Calculated properties

At the r²SCAN level, ScNi6Ge6 [P6/mmm] shows a real permittivity ε′ at 633 nm of 6.0 and an ε″(633 nm) of 20.

According to r²SCAN, the Mg-Ag-Ga compound Mg2Ag3Ga2 [Immm] has a magnitude of e²qQ/h at the Ga site of 32.3 MHz and a highest NQR transition frequency for Ga of 16.8 MHz.

According to r2SCAN+U, the potassium manganese oxide K2MnO4 [Pnma] has a modulus of rigidity of 13.9 GPa, an E-modulus of 36.2 GPa, a Poisson's ratio of 0.31, a density of 2.86 g/cm3, a bulk modulus of elasticity of 30.7 GPa and a universal anisotropy index (5G_V/GR + KV/KR − 6) of 1.1. Measurements on it find a density of 2.8 g/cm³ (296 K).

At the r²SCAN level, the La-Ru-Au compound La5Ru2Au [I4/mcm] shows a N_5d(EF) of La in states/(eV·La atom) of 0.76, a N_4f(EF) of La in states/(eV·La atom) of 0.080, a N_4d(EF) of Ru in states/(eV·Ru atom) of 0.21 and a N_5d(EF) of Au in states/(eV·Au atom) of 0.040.

According to r²SCAN, the Ti-Ir-Pt compound Ti5IrPt4 [P4/mmm] has a Ti 3d orbital occupancy per atom of 2.8, a DOS-weighted average of E − EF over occupied Ti 3d states of -2.24 eV, an Ir 5d orbital occupancy per atom of 7.9, a DOS-weighted average of E − EF over occupied Ir 5d states of -3.46 eV, a Pt 5d orbital occupancy per atom of 8.9 and a DOS-weighted average of E − EF over occupied Pt 5d states of -4.18 eV.

At the r²SCAN level, the La-Ni-Al compound La3Ni4Al7 [C2/m] shows a density of states at the Fermi level of 0.49 per eV per atom.

According to r²SCAN, Sc2ZrF11 [Ibam] has a NV (300 K) of 1.1e+20 cm^-3, a valence-band separation Ev1 − Ev2 within the VBM spin channel of 0.06 eV and an absolute VBM↑–VBM↓ separation of 0.04 eV.

At the r²SCAN level, Ag5Cu3HP4O16 [C2/c] shows a density of states effective mass for electrons of 9.5 m₀, an electron effective density of states (Nc) at room temperature of 7.4e+20 cm^-3, an energy separation to the next conduction band of the same spin of 0.00 eV, an exchange splitting between the conduction band minima of the two spin channels of 0.33 eV, an effective mass (holes) of 3.5 m₀ and a hole density-of-states effective mass of 4.8 m₀.

According to r²SCAN, the nickel rhodium boride NiRhB [C2/m] has a Ni 3d orbital occupancy per atom of 8.8, a DOS-weighted average of E − EF over occupied Ni 3d states of -2.01 eV, a Rh 4d orbital occupancy per atom of 8.2, a DOS-weighted average of E − EF over occupied Rh 4d states of -3.21 eV, a B 2p orbital occupancy per atom of 2.5 and a DOS-weighted average of E − EF over occupied B 2p states of -5.19 eV.

At the r²SCAN level, the Ta-Cu compound Ta2Cu [I4/mcm] shows a density of states at the Fermi level of 0.62 per eV per atom.

According to r²SCAN, the Sc-Mo-Ru compound Sc4MoRu5 [P4/mmm] has a CIELAB lightness of 77, a CIE a* of 3, a CIELAB b* (+ yellow, − blue) of 0.00 and a C*ab of 3.

At the r²SCAN level, the Ca-Ga compound Ca3Ga2 [Immm] shows a N_3d(EF) of Ca in states/(eV·Ca atom) of 0.33, a N_4s(EF) of Ga in states/(eV·Ga atom) of 0.014 and a N_4p(EF) of Ga in states/(eV·Ga atom) of 0.49.

At the r²SCAN level, the lithium zinc actinium fluoride LiZnAcF6 [P312] shows a me* (∥ ab) of 0.52 m₀ and an electron effective mass along the c axis of 0.51 m₀.

According to r²SCAN, the manganese copper gallium nitride Mn4Cu2Ga2N [P4/mmm] (remark: metallic, and in good metals electrons carry most of the heat) has a B/G of 1.75, a longitudinal elastic wave velocity (vl) of 4.98 km s⁻¹, a sound velocity vT (shear mode) of 2.84 km s⁻¹, an average elastic wave velocity vm of 3.15 km s⁻¹, a Debye temperature θD of 401 K and a theoretical minimum κL of 1.1 W/(m·K).

At the r2SCAN+rVV10 level, TaS2I2 [P-1] shows a Ta 5d orbital occupancy per atom of 3.9, a S 3p orbital occupancy per atom of 4.1, an I 5p orbital occupancy per atom of 5.2 and an iodine 5p band centre (filled states only, valence band top at zero) of -2.57 eV.

At the r²SCAN level, the Sc-Mg-Ag compound Sc4Mg3Ag [P4/mmm] shows a Sc 3d orbital occupancy per atom of 2.0, a DOS-weighted average of E − EF over occupied Sc 3d states of -1.06 eV, an Ag 4d orbital occupancy per atom of 9.7 and a DOS-weighted average of E − EF over occupied Ag 4d states of -5.31 eV.

According to r²SCAN, La2Cu2As3O [P21/m] has a modulus of rigidity of 33.1 GPa, an E-modulus of 87.7 GPa, a Poisson's ratio of 0.32, a density of 6.84 g/cm3, a bulk modulus of elasticity of 82.4 GPa and a universal anisotropy index (5G_V/GR + KV/KR − 6) of 3.0.

According to r2SCAN+rVV10, the sodium thallium uranium telluride NaTl3U2Te6 [C2/m] has a magnetization M of 0.33 Bohr magnetons per atom.

According to r²SCAN, the Sr-Pd-Pt-Au compound Sr8PdPtAu2 [P2/m] has a bulk modulus K of 24 GPa.

According to r²SCAN, YMgRhPd [F-43m] has a ΔHf of -0.74 eV atom⁻¹.

According to r2SCAN shifted to the HSE06 gap, Ca2NBr [R-3m] has an absorption threshold for vertical transitions at α = 1 μm⁻¹ of 3.57 eV, a computed absorption onset relative to the band gap of 0.02 eV, an absorption threshold for vertical transitions at α = 10 μm⁻¹ of 4.02 eV, a direct contribution to the absorption coefficient at 589 nm of 0.00 per μm and a η_max of an ideal 0.5 μm thick solar cell (direct transitions only) of 1.0 %.

According to r2SCAN+U, the aluminum niobium vanadium oxide AlNbVO6 [P42nm] has a computed smallest direct band-gap energy Eg,dir of 1.54 eV.

At the r2SCAN+U level, BiMg2MnO6 [R3] shows a saturation magnetization of 0.21 T.

At the r²SCAN level, ordered Ta0.8Nb0.2Ru [P4/mmm] shows an atomic volume of 15.8 Å3/atom.